Calculated properties

Within PBEsol+SOC, tetragonal Mn2VGe (space group P4/mmm) (on the lattice of VMn2Si) is found to have a density of states within about 0.2 eV of the Fermi level of 0.736 states/eV per atom, a largest spin moment on one atom of 0.584 μB and a largest orbital moment on one atom, in size of 0.009 μB.
Within OFR2, tetragonal RuCrTa2 (space group P4/mmm) is found to have a density of states within about 0.2 eV of the Fermi level of 0.330 states/eV per atom and a mean Fermi velocity of 3.997 10⁵ m/s.
orthorhombic CoRu2Nb (space group Pmm2) was studied in r2SCAN, where its density of states within about 0.2 eV of the Fermi level equals 1.032 states/eV per atom.
Within r2SCAN, tetragonal AlCu2Au (space group P4/mmm) is found to have a density of states within about 0.2 eV of the Fermi level of 0.284 states/eV per atom, a mean Fermi velocity of 11.10 10⁵ m/s, a shear modulus (Hill average) of 49.23 GPa, a Young's modulus (Hill average) of 133.4 GPa, an elastic constant C11 of 190.0 GPa and an elastic constant C12 of 144.5 GPa.
monoclinic NiCu5Co4 (space group P2/m) was studied in PBEsol, where its density of states within about 0.2 eV of the Fermi level equals 1.113 states/eV per atom, its spin polarisation near the Fermi level equals -65.83 % and its largest spin moment on one atom equals 1.644 μB.
rhombohedral Al4CuPd2 (space group R-3m) was studied in LDA, where its density of states within about 0.2 eV of the Fermi level equals 0.298 states/eV per atom.
cubic BiCu3S4 (space group P-43m) was studied in TM, where its density of states within about 0.2 eV of the Fermi level equals 0.616 states/eV per atom.
Within HSE06, tetragonal AgTiHfMg (space group P4mm) is found to have a density of states within about 0.2 eV of the Fermi level of 0.267 states/eV per atom and a mean Fermi velocity of 5.930 10⁵ m/s.
Within vdW-DF, orthorhombic BiMoTi2Zr4 (space group Amm2) is found to have a density of states within about 0.2 eV of the Fermi level of 0.868 states/eV per atom.
Fe2CoNi3 (space group P2/m) was studied in HSE06, where its density of states within about 0.2 eV of the Fermi level equals 0.369 states/eV per atom, its spin polarisation near the Fermi level equals -48.01 % and its largest spin moment on one atom equals 3.291 μB.
monoclinic RuTl2Cl2Br4 (space group C2/m) (-1.5% biaxial strain in the (010) plane) was studied in PBEsol, where its density of states within about 0.2 eV of the Fermi level equals 0.535 states/eV per atom, its spin polarisation near the Fermi level equals -87.15 %, its largest spin moment on one atom equals 1.272 μB, its energy relative to the unstrained cell equals 1.274 meV/atom and its mean in-plane stress, positive in tension equals -0.456 GPa.
Within PBEsol, tetragonal Nb3Si2 (space group P4/mbm) is found to have a density of states within about 0.2 eV of the Fermi level of 0.717 states/eV per atom.
Within HSE06, cubic AlNiCoNb (space group F-43m) (-1.5% biaxial strain in the (001) plane) is found to have a density of states within about 0.2 eV of the Fermi level of 0.332 states/eV per atom, a spin polarisation near the Fermi level of -13.26 % and a largest spin moment on one atom of 1.660 μB.
Within TPSS, VMo3 (space group Fm-3m) (at 7.5 GPa) is found to have a density of states within about 0.2 eV of the Fermi level of 0.532 states/eV per atom and a mean Fermi velocity of 6.530 10⁵ m/s.
Within r2SCAN+SOC, tetragonal Ir6CrTa (space group P4/mmm) is found to have a density of states within about 0.2 eV of the Fermi level of 0.651 states/eV per atom, a largest spin moment on one atom of 2.567 μB and a largest orbital moment on one atom, in size of 0.050 μB.
marcasite-type NiSe2 (space group Pnnm) was studied in r2SCAN, where its density of states within about 0.2 eV of the Fermi level equals 0.595 states/eV per atom.